r2SCAN meta-GGA run on GaSb (gallium(III) antimonide) (space group No. 216), Cu_Ga substitutional defect at a 90° Shockley partial with Sb core, Burgers vector 1/6⟨112⟩, line along ⟨110⟩, glide plane (111), core structure: glide set, with the double-period reconstruction, one defect per 17.3 Å of line finished: shortest interatomic distance from Cu in the bulk crystal (charge state -2) = 2.51 Å, Löwdin atomic charge on Cu in the bulk (q = -2) = 0.66 e
r2SCAN meta-GGA run on GaN (gallium mononitride) (space group No. 186), Cu_Ga at the perfect basal screw dislocation, Burgers vector 1/3⟨11-20⟩, line along ⟨11-20⟩, core structure: shuffle set, in the middle of a six-membered ring, one defect per 12.7 Å of line finished: Cu nearest-neighbour distance at the dislocation core (q = -1) = 2.01 Å, Löwdin charge on Cu at the dislocation core in charge state -1 = 1.16 e, Hirshfeld moment on the Cu atom at the dislocation core (q = -1) = 0.52 Bohr magnetons, separation between the most favourable binding site and the centre of the dislocation core in charge state -1 = 1.3 Å, excess Voronoi volume of its most stable site in the clean dislocation core, for charge state -1 = 2.1 %